First-principles data

* monoclinic Rh3PtCu4 (P2/m, No. 10), at 4 GPa: BLYP density of states within about 0.2 eV of the Fermi level 0.852 states/eV per atom